formula & system & method & remark & result \\
\hline
a-Si$_3$N$_4$ with an areal density of 4.3 per nm² for NH$_2$ and 4.3 per nm² for NH & reaction N-H* + HfCp2Cl2 → N-Hf(C5H5)Cl2* + CpH (HfCp2Cl2 = dichlorobis(cyclopentadienyl)hafnium), 1.16 nm² periodic slab model & rev-vdW-DF2//r2SCAN+rVV10 & r2SCAN+rVV10 missed its lab check on barriers; a higher saddle may lie on the way; its edge-sharing tetrahedra may be unusually reactive; one patch of a glass that a learned potential made; the slab has a lower form & apparent barrier (transition state vs. separated reactants) 0.85 eV \\
amorphous InGaZnO4 with 6.9 OH per nm² & reaction MoO2Cl2 → MoO2Cl* + Cl* at a full inhibitor layer of aniline (bound by aniline + OH* → C6H6N* + H2O; 4.3 per nm²), 1.16 nm² cell & HSE06-D3(BJ)//r2SCAN+rVV10 & not checked against measurements; an unconfirmed saddle; one patch of a glass that a learned potential made; the slab has a lower form & apparent barrier (transition state vs. separated reactants) -0.06 eV; activation energy from the adsorbed state 0.67 eV \\
pristine Cu(111) & reaction Hf(NMe2)4 → C8H23HfN4* + H* (by C-H scission; Hf(NMe2)4 = tetrakis(dimethylamido)hafnium) at a full inhibitor layer of acetic acid (bound by AcOH → C2H3O2* + ½ H2; 6.7 per nm²), 1.48 nm² periodic slab model & r2SCAN+rVV10 & not checked against measurements; the inhibitors move aside, over an unknown barrier & apparent barrier (transition state vs. separated reactants) 0.48 eV; activation energy from the adsorbed state 1.06 eV; ΔE$_{rxn}$ (separated reactants → adsorbed products) -0.37 eV \\
hydroxylated monoclinic ZrO2(-111), with 4.5 bridging OH per nm² & reaction O-H* + MoO2Cl2 → O-MoO2Cl* + HCl at a full inhibitor layer of (dimethylamino)trimethylsilane (bound by SiMe3(NMe2) + H* → SiC3H9* + C2H7N; 3.0 per nm²), less one molecule per cell,, 1.33 nm² cell & r2SCAN+rVV10 & not checked against measurements; from a constrained structure, not a true saddle; the products lie above the transition state & apparent barrier (transition state vs. separated reactants) -2.06 eV; transition-state energy difference between the inhibited and uninhibited surfaces (inhibited − uninhibited, each at its best site) 0.11 eV \\
amorphous SiO2 with 4.1 OH per nm² & reaction O-H* + Ru(dmbd)(CO)3 → O-Ru(CO)3(dmbd·H)* (Ru(dmbd)(CO)3 = tricarbonyl(2,3-dimethylbutadiene)ruthenium) at a full inhibitor layer of acetic acid (bound by AcOH + OH* → C2H3O2* + H2O; 3.4 per nm²), less one molecule per cell,, 1.45 nm² cell & rev-vdW-DF2//r2SCAN+rVV10 & not checked against measurements; one patch of a glass that a learned potential made; the slab has a lower form & apparent barrier (transition state vs. separated reactants) 0.70 eV; activation energy from the adsorbed state 1.35 eV; ΔE$_{rxn}$ (separated reactants → adsorbed products) -0.26 eV \\
a-Al$_2$O$_3$ slab with 7.2 surface OH per nm² & reaction [C6H6N]* + MoOCl4 → Cl* + [C6H6N]MoOCl3 at a full inhibitor layer of aniline (bound by aniline + OH* → C6H6N* + H2O; 4.5 per nm²), 1.11 nm² periodic slab model & optB88-vdW//r2SCAN+rVV10 & not checked against measurements; a higher saddle may lie on the way; from a constrained structure, not a true saddle; one patch of a glass that a learned potential made; the constraint may raise the top; the slab has a lower form & apparent barrier (transition state vs. separated reactants) 2.81 eV \\
pristine W(110) & reaction MoCl5 → MoCl4* + Cl* at a full inhibitor layer of pyridine (bound by pyridine → C5H4N* + ½ H2; 4.7 per nm²), 1.48 nm² periodic slab model & r2SCAN+rVV10 & not checked against measurements; the inhibitors move aside, over an unknown barrier; the top may be a constrained point on the way into the layer & apparent barrier (transition state vs. separated reactants) -1.41 eV; transition-state energy difference between the inhibited and uninhibited surfaces (inhibited − uninhibited, each at its best site) 5.35 eV \\
pristine Ru(0001) & reaction Ru(cymene)(chd) → C16H21Ru* + H* (by C-H scission; Ru(cymene)(chd) = (1,3-cyclohexadiene)(p-cymene)ruthenium) at a full inhibitor layer of acetic acid (bound by AcOH → C2H3O2* + ½ H2; 7.6 per nm²), less one molecule per cell,, 1.57 nm² periodic slab model & r2SCAN+rVV10 & not checked against measurements & apparent barrier (transition state vs. separated reactants) 0.99 eV; activation energy from the adsorbed state 1.57 eV; transition-state energy difference between the inhibited and uninhibited surfaces (inhibited − uninhibited, each at its best site) 3.36 eV; ΔE$_{rxn}$ (separated reactants → adsorbed products) 0.44 eV \\
OH-terminated a-MoO$_3$ (4.1 OH/nm²) as a model for molybdenum native oxide & reaction O-H* + MoO2Cl2 → O-MoO2Cl* + HCl at a full inhibitor layer of (dimethylamino)trimethylsilane (bound by SiMe3(NMe2) + H* → SiC3H9* + C2H7N; 2.7 per nm²), less one molecule per cell,, 1.46 nm² periodic slab model & ωB97M-V//r2SCAN+rVV10 & not checked against measurements; from a constrained structure, not a true saddle; one patch of a glass that a learned potential made & apparent barrier (transition state vs. separated reactants) -0.09 eV; activation energy from the adsorbed state 0.88 eV; transition-state energy difference between the inhibited and uninhibited surfaces (inhibited − uninhibited, each at its best site) -0.41 eV \\
pristine Mo(110) & reaction [C4H9S]* + Mo(MeCp)(CO)2(NO) → [C4H9S]Mo(MeCp)(CO)(NO)* + CO (Mo(MeCp)(CO)2(NO) = dicarbonyl(methylcyclopentadienyl)(nitrosyl)molybdenum) at a full inhibitor layer of butanethiol (bound by BuSH → C4H9S* + ½ H2; 5.9 per nm²), less one molecule per cell,, 1.54 nm² periodic slab model & rev-vdW-DF2//r2SCAN+rVV10 & not checked against measurements; from a constrained structure, not a true saddle; the top may be a constrained point on the way into the layer & apparent barrier (transition state vs. separated reactants) 1.82 eV \\
clean TiN(100) surface & reaction MoCl5 → MoCl5* (between the inhibitors) at a full inhibitor layer of benzotriazole (bound by benzotriazole → C6H4N3* + ½ H2; 5.0 per nm²), less one molecule per cell,, 1.78 nm² periodic slab model & optB88-vdW//r2SCAN+rVV10 & not checked against measurements; the top may be a constrained point on the way into the layer & apparent barrier (transition state vs. separated reactants) 0.37 eV \\
a-HfO$_2$ slab with 6.7 surface OH per nm² & reaction [C4H9N]H* + HfCp(NMe2)3 → [C4H9N]Hf(C5H5)(NMe2)2* + HNMe2 (HfCp(NMe2)3 = (cyclopentadienyl)tris(dimethylamido)hafnium) at a full inhibitor layer of butylamine (bound by BuNH2 + OH* → C4H10N* + H2O; 4.2 per nm²), 1.19 nm² periodic slab model & HSE06-D3(BJ)//r2SCAN+rVV10 & not checked against measurements; a higher saddle may lie on the way; one patch of a glass that a learned potential made & apparent barrier (transition state vs. separated reactants) 2.36 eV; activation energy from the adsorbed state 3.20 eV \\